First-principles data

CsNa2InCl6 [R3, No. 146] was studied in B3PW91, where its computed minimum direct band gap equals 5.420 eV.
Within PET-OMat-S (machine-learned potential), PtNiCu2 [Pmm2, No. 25] is found to have an atomic volume of 13 Å3/atom.